When tetragonal Hf-Au-Cu compound HfAuCu (P4/nmm) is calculated with PET-OMat-S (machine-learned potential), the stiffness matrix element C44 is 34.67 GPa and the Voigt-Reuss-Hill Poisson ratio ν_VRH is 0.385.

We ran GGA-PBEsol on rhombohedral Ag-Pd-Sn compound AgPdSn (R-3m) and found that its ΔH_f is -0.24 eV per atom.